The reaction 1/2 Br2(g) → Br(surface) on initially unpassivated rhodium (100) surface with bromine adsorbed to an areal density of 7.0 atoms/nm² (1.15 nm² surface cell) was studied in RPBE//r²SCAN+rVV10 (remark: r2SCAN+rVV10 missed its lab check; its electronic state is in doubt; r2SCAN+rVV10's magnetism here may be an artefact), where its mean reaction energy (from zero up to this coverage) equals -1.45 eV and its mean reaction energy (from 3.5 per nm² up to this coverage) equals -1.08 eV.

Within ωB97X-D3(BJ), the reactant complex of the gas-phase oxidative addition Rh(Me-amd)(CO)2 + SiH2Cl2 → Rh(Me-amd)(SiH2Cl)Cl(CO)2 (singlet; Me-amd: N,N'-dimethylacetamidinate) is found to have a Si-Cl distance (bond that the reaction breaks) of 2.06 Å, a Si-Cl Mayer bond order (bond that the reaction breaks) of 1.10, a Rh-Si distance (bond that the reaction forms) of 3.57 Å, a Rh-Si Mayer bond order (bond that the reaction forms) of 0.03, a Rh-Cl distance (bond that the reaction forms) of 4.88 Å and a Rh-Cl Mayer bond order (bond that the reaction forms) of 0.00.

a Si vacancy near the interface of SiO2 on Si(111) (0.9 Å into the Si from interface 1, at a site bonded to 1 O + 3 Si) was studied in r²SCAN (remark: one site in one model; one charge is only metastable; includes a wider rearrangement of the stack; the carrier is trapped on other atoms nearby; its rebonding leaves an atom further out short of a bond; the same calculation in HSE06 missed its lab check), where its transition level above valence band of Si (-1/-2) equals 1.33 eV.

A Ga atom (bonded to 4 O; 3.95 Å from the defect) at an O vacancy (charge 0; the missing O was bonded to 3 Ga; nearest metals Ga at 1.5 Å, Ga at 1.5 Å, Ga at 2.0 Å, Ga at 3.2 Å and Zn at 3.3 Å) in amorphous Ga-Zn-O with Ga:Zn = 5:1 was studied in r²SCAN (remark: such values missed their lab check; a learned potential made the glass), where its quadrupole coupling C_Q of ⁷¹Ga equals -22.2 MHz and its field-gradient asymmetry η equals 0.81.

B on Ga's site in GaAl7N8 [Cm] (an ordered alloy) was studied in HSE06, where its zero phonon line (electron capture at charge +1) equals 4.74 eV, its relaxation energy (electron capture at charge +1) equals 1.42 eV, its mean phonon energy (electron capture at charge +1) equals 60 meV, its lower bound on the Huang Rhys factor (electron capture at charge +1) equals 23.8, its classical barrier to nonradiative capture (electron capture at charge +1) equals 1.95 eV and its emission peak if radiative (electron capture at charge +1) equals 3.32 eV.

Within HSE06 (partly with r²SCAN force constants) + T-matrix and Boltzmann transport, B_Ga in GaInZnO₄ [R3m, rhombohedral] (ordered model, charge q = 0, n_def = 1×10²⁰ cm⁻³) (remark: the same calculation in r2SCAN missed its lab check; the real, disordered material conducts heat much less well) is found to have a lattice thermal conductivity at 300 K (along c) of 15.9 W/(m K).

single-layer GaSe-structured InS atop a polar single layer of α-In₂Se₃-structured In₂S₃ (1×1 over 1×1 cells, lattice matched by straining the polar layer, polar layer's dipole directed away from GaSe-type InS at its sixfold side) was studied in optB86b-vdW (remark: not checked against measurements), where its interlayer spacing between the facing atomic planes equals 2.860 Å and its electrostatic potential step (vacuum above minus below) equals -1.347 V.

Within r²SCAN+rVV10 on rescaled r²SCAN geometries, Heᵢ in AlTi [P4/mmm, tetragonal] (helium pressure of 1 bar, provided no compound is formed) (remark: not checked against measurements; run without spin, though r2SCAN would give the crystal moments) is found to have a log10 of the solubility in He atoms per host atom (100 °C) of -54.6, a log10 of the solubility in He atoms per host atom (400 °C) of -33.0 and a log10 of the solubility in He atoms per host atom (800 °C) of -22.9.

Within HSE06 on r²SCAN geometries, an O atom (bonded to 1 In, 1 Ga and 2 Zn; 3.09 Å from the defect) at an O vacancy holding one H (charge -1; as H on metal; the missing O was bonded to 2 In and 1 Ga; nearest metals Ga at 1.6 Å, In at 1.6 Å, In at 2.8 Å, Ga at 3.2 Å and Zn at 3.5 Å) in amorphous In-Ga-Zn oxide (In:Ga:Zn = 2:1:2) (remark: such values missed their lab check; a learned potential made the glass; it may ionize in a larger cell; metals trap two of the electrons, and in HSE06 such forms are almost never as stable as charge +1; the sign means little, as η is near 1) is found to have a quadrupole coupling C_Q of ¹⁷O of -1.75 MHz.

Within LAK with a full core hole on r²SCAN geometries, an O atom (neighbours Ga at 1.83 Å (which has 4 O), In at 2.12 Å (6 O), In at 2.18 Å (6 O)) in amorphous In-Ga oxide (In:Ga = 2:1) (defect-free, quenched sample 1, 1 eV broadening, energy scale calibrated to ZnO's measured peak) (remark: such values missed their lab check; a learned potential made the glass) is found to have an onset of the O K-edge absorption (where the cross-section reaches 0.25 Mb) of 531.86 eV, a centroid of the O K-edge absorption (over 528 to 548 eV) of 538.28 eV, a peak energy of the O K-edge absorption (1st of 2 peaks) of 533.2 eV and a peak energy of the O K-edge absorption (2nd of 2 peaks) of 536.6 eV.

Within harmonic transition-state theory on r²SCAN+rVV10//rev-vdW-DF2, the decomposition of Nb(CH3)3Cl2* to Nb(CH2)(CH3)2Cl2* + H* over silicon-terminated NbSi2(10-12) with preadsorbed iodine (5.2 atoms/nm²) (in-plane cell area 1.53 nm²) (remark: the same calculation in rev-vdW-DF2 missed its lab check on clean surfaces' barriers; may be too fast, as any rise to the separated fragments isn't counted) is found to have a log10 of the forward rate constant in s⁻¹ (200 °C) of -1.0, a log10 of the forward rate constant in s⁻¹ (300 °C) of 1.1, a log10 of the forward rate constant in s⁻¹ (400 °C) of 2.6 and a log10 of the reaction probability per collision from the gas (300 °C, if the layer doesn't block it) of -10.0.

C_O–Ga_Zr in baddeleyite (ZrO₂) (charge +2, at a 3-fold site of O, C1 symmetry, local vibrational mode: the highest of 2) was studied in r²SCAN, where its share of the mode's kinetic energy (on the defect's C) equals 0.64, its share of the mode's kinetic energy (on an O 1.34 Å from the defect's C, the higher in share of 2 such) equals 0.26 and its share of the mode's kinetic energy (on an O 1.34 Å from the defect's C, the lower in share of 2 such) equals 0.08.

the reaction Si2Cl6* → SiCl2SiCl3* + Cl* on Si-terminated C54-TiSi2(111) precovered with 13.2 F per nm² (1.36 nm² cell) was studied in r²SCAN+rVV10//rev-vdW-DF2 (remark: the same calculation in rev-vdW-DF2 missed its lab check on clean surfaces' barriers; the layer has a lower arrangement that the search missed; the surface itself rearranges; counts from the reactant's rearranged layer; the top may be too high, as its layer is in a higher form than the reactant's; the search may have missed a lower arrangement of the layer; may include a further rebuilding of the surface; the layer is metastable; the barrier may be too low, as DFT didn't follow the whole path), where its energy of the transition state relative to the gas-phase reactant equals 0.82 eV.

The recoil ejection of GeCl from the surface of H-capped Si₀.₅Ge₀.₅(100)-(2×1) surface (one H per dimer atom) in which 6.5 H per nm² have been exchanged for Cl (outward normal recoil direction for the entire GeCl unit, held by 2 Ge-Ge and 1 Ge-Si bonds to the surface, Ge 2.05 Å below the uppermost atom, 1.22 nm² slab at 0 K) was studied in r²SCAN (remark: Bader's method divides the host's own bonds unreliably), where its Bader charge of the kicked Ge (before the kick) equals 0.40 e, its mean Bader charge of the Ge bonded to it (before the kick) equals -0.20 e and its mean Bader charge of the Si bonded to it (before the kick) equals 0.89 e.

An O atom (of a hydroxyl; neighbours Ga at 1.92 Å (which has 4 O), Zn at 2.08 Å (4 O), Zn at 2.22 Å (5 O); H at 0.970 Å; 0.97 Å from the defect) at interstitial H (charge +1; as a hydroxyl; nearest metals Ga at 2.4 Å, Zn at 2.5 Å, Zn at 2.6 Å, Ga at 2.8 Å and Zn at 3.1 Å) in amorphous Ga-Zn-O with Ga:Zn = 1:2 (convolved with a 1 eV broadening function, energies calibrated on the observed peak of ZnO) was studied in r²SCAN with a full core hole (remark: not checked against measurements; a learned potential made the glass), where its peak cross-section of the O K-edge absorption (the only peak) equals 1.58 Mb.

Within PBE0-D3(BJ)/SMD//B3LYP-D4 with no outer waters, the aqueous conversion of [Mn(C2H5NO2)(OH)(H2O)4]²⁺ (octahedral, quintet, ligand bound by 1 carboxyl O, protonated at amine N) to [Mn(C2H4NO2)(H2O)4]²⁺ (octahedral, quintet, ligand bound by 1 amine N and 1 carboxyl O) (balanced by liquid water; ligand, in any protonation state: glycinate) (remark: not checked against measurements) is found to have a standard Gibbs energy change at 25 °C of 2.3 kJ/mol.